{"formula": "Sb₂As₂P₃I₃", "case": "2D form", "xc": "DFT-PBE", "mixing energy relative to isostructural As₄P₃I₃ and Sb₄P₃I₃ sheets [meV atom⁻¹]": -10.89}
{"formula": "2H-MoS₂", "sg": "P6₃/mmc", "case": "neutral molybdenum vacancy, biaxial ε_∥ = +1% on (0001), 24 atoms/cell", "xc": "PBE+D3(BJ)", "average outward movement of the atoms coordinating the defect site [Å]": -0.002, "max. displacement of host atoms [Å]": 0.037}
{"formula": "Pt₂Si (100) surface", "sg": "I4/mmm", "case": "7.9 Å thick", "xc": "DFT (LDA)", "density of states within about 0.2 eV of the Fermi energy [states/eV per atom]": 0.560}
{"formula": "SnPtS₄", "sg": "P3m1", "xc": "rev-vdW-DF2", "lattice parameter along the a axis [Å]": 3.622, "unit-cell parameter c [Å]": 11.14}
{"formula": "ZrTa2C3", "sg": "Immm", "case": "(001) surface, 9.6 Å film", "xc": "DFT-PBE", "average nearest-neighbor distance ⟨d_NN⟩ [Å]": 2.215, "z_max − z_min of the slab's atomic positions [Å]": 8.145, "min. internuclear distance [Å]": 2.126}
{"formula": "ScAlB₂N₄", "sg": "Pm", "xc": "DFT (LDA)", "remark": "doubtful: the cell and its end members may not have kept one structure", "alloy formation enthalpy from the Pmn21 parent compounds AlBN₂ and ScBN₂ [meV atom⁻¹]": 152.6}
{"formula": "alpha-TiBr₃", "case": "2D form, 1-layer-thick film", "xc": "r2SCAN+rVV10", "remark": "doubtful: the cells may be in different spin or electronic states, so their differences needn't come from the stated change", "calculated bandgap energy [eV]": 0.49}
{"formula": "TaIrS₄", "sg": "Pmn2₁", "case": "2D form, layer count 2", "xc": "PBE0@PBE", "remark": "doubtful: the step to a band edge, which was taken from another method's bands, may not hold here", "EA [eV]": 4.70}
{"formula": "V4GaS8", "sg": "F-43m", "case": "(001) surface, 4.8 Å film", "xc": "DFT-r2SCAN", "remark": "doubtful", "valence band maximum below the vacuum level [eV]": 5.33}
{"formula": "PtNiGeSi (110) surface", "sg": "P4mm", "case": "9.4 Å thick", "xc": "DFT-r2SCAN", "work function [eV]": 4.76}
{"formula": "HfTiN (100) surface", "sg": "Cmmm", "case": "3.5 Å thick", "xc": "DFT-PBE", "surface energy γ [J m-2]": 2.22}
{"formula": "HfZrSe₂Te₂", "sg": "P2/m", "case": "neutral tellurium vacancy, supercell size: 24 atoms, reference: pure elements", "xc": "DFT-PBEsol", "formation enthalpy [eV]": 2.30}
{"formula": "MgTiO3", "case": "(0001) film, about 9 Å thick", "xc": "DFT-PBE", "lattice parameter along the a axis [Å]": 5.096, "average nearest-neighbor distance ⟨d_NN⟩ [Å]": 1.862, "thickness t measured between outermost atomic centres [Å]": 7.963}
{"formula": "ZrN", "case": "thin (101̄0)-oriented layer, with a thickness of about 11 Å", "xc": "DFT-PBEsol", "work function [eV]": 4.01}
{"formula": "CoFe", "sg": "Cmmm", "xc": "optB86b-vdW", "net magnetization [μ_B/atom]": 2.14, "experiment": "CoFe (CuZn type, Pm-3m): saturation moment per atom 2.35 μB (0 K, ordered state)"}
{"formula": "PtPd₂ (001) surface", "sg": "I4/mmm", "case": "5.9 Å thick", "xc": "DFT-PBEsol", "remark": "doubtful: it includes the strain energy of another functional's geometry", "surface energy γ [J m-2]": 1.94}
{"formula": "La4Sn3", "sg": "I-43d", "xc": "MACE-MPA-0 (machine-learned potential)", "formation enthalpy [eV/atom]": -0.79}
{"formula": "LuCu₅", "sg": "I4̄m2", "case": "zirconium substituting for lutetium, (001)-oriented, in-plane biaxial strain of -2%, 1 of 4 sites doped", "xc": "DFT-PBE", "remark": "doubtful: it includes the strain energy of another functional's geometry", "energy of substitution [eV]": 0.18}
{"formula": "HfZr₄N₅", "sg": "I4/m", "case": "chlorine substituting for nitrogen (next to 2 Hf and 4 Zr), site fraction 1/20", "xc": "DFT-PBE", "lattice parameter along the a axis [Å]": 7.311, "unit-cell parameter c [Å]": 4.625, "average nearest-neighbor distance at the 6-coordinate dopant site [Å]": 2.554, "relative change in volume per atom [%]": 2.631}
{"formula": "SnSi₃C₄ (112̄0) surface", "sg": "P3m1", "case": "8.0 Å thick", "xc": "DFT-PBEsol", "calculated bandgap energy [eV]": 0.53}
{"formula": "CoPdNi (112̄0) surface", "sg": "P3m1", "case": "7.8 Å thick", "xc": "DFT-r2SCAN", "net magnetization [μ_B/atom]": 1.03}
{"formula": "HfSe₂", "case": "2D form", "xc": "DFT-PBEsol", "valence band maximum below the vacuum level [eV]": 5.45}
{"formula": "WMo3SeTe7", "sg": "P3m1", "case": "neutral W-on-Mo antisite (site 3 of 3), 36-atom cell, from the pure elements", "xc": "DFT (LDA)", "remark": "doubtful: it includes the strain energy of another functional's geometry", "formation enthalpy [eV]": 0.46}
{"formula": "ZnCr₂Se₄", "sg": "Fd3̄m", "case": "neutral zinc vacancy, supercell size: 28 atoms, reference: pure elements", "xc": "DFT-r2SCAN", "formation enthalpy [eV]": 2.35}
{"formula": "NbSSe", "sg": "R3m", "case": "phosphorus substituting for sulfur, doped with 14.3% phosphorus", "xc": "DFT-PBEsol", "density of states within about 0.4 eV of the Fermi energy [states/eV per atom]": 0.500}
{"formula": "Sb₄Se₃Te₃", "sg": "C2/m", "case": "2D form, 1-layer-thick film", "xc": "PBE+D3(BJ)", "valence band maximum below the vacuum level [eV]": 5.08}
{"formula": "W₂Se₃Te", "sg": "Pmc2₁", "case": "2D form, layer count 2", "xc": "HSE06@PBE", "calculated bandgap energy [eV]": 1.48}
{"formula": "Ti₃Ta₃Al₂C₄", "sg": "P3m1", "xc": "DFT (LDA)", "remark": "doubtful: it includes the strain energy of another functional's geometry", "formation enthalpy [eV/atom]": -0.77}
{"formula": "Ru", "xc": "rev-vdW-DF2", "density of states within about 0.4 eV of the Fermi energy [states/eV per atom]": 0.757}
{"formula": "Co₃Pd (100) surface", "sg": "Imm2", "case": "7.7 Å thick", "xc": "DFT (LDA)", "remark": "doubtful: it includes the strain energy of another functional's geometry", "surface energy γ [J m-2]": 3.00}
{"formula": "In₂Al₂PAs₃ (010) surface", "sg": "Cm", "case": "8.2 Å thick", "xc": "DFT-PBEsol", "average nearest-neighbor distance ⟨d_NN⟩ [Å]": 2.446, "z_max − z_min of the slab's atomic positions [Å]": 6.931, "min. internuclear distance [Å]": 2.342}
{"formula": "TiMo (010) surface", "sg": "Cmmm", "case": "9.2 Å thick", "xc": "DFT-r2SCAN", "remark": "doubtful: it includes the strain energy of another functional's geometry", "surface energy γ [J m-2]": 2.34}